Computed values

- Ba2Ag2SeTeH2 [P4mm]: HSE06 density ρ 6.139 g/cm3, nearest-neighbor distance averaged over all atoms 2.745 Å, a 4.492 Å, c 9.370 Å, mean bond length between the H site and its 4 nearest neighbours 2.670 Å
- Mo4GaGeC2 [P-6m2, #187]: rSCAN (remark: doubtful: it includes the strain energy of another functional's geometry) ΔH_f -0.16 eV atom⁻¹
- Pb2SnSTe2 [P3m1, #156]: CHGNet 0.3.0 (machine-learned potential) minimum optical phonon frequency ω_min at the Γ point (imaginary modes negative) 15.29 cm⁻¹
- La2AsS [P4/mmm, #123]: N12 cell volume per atom 26.5 Å³ per atom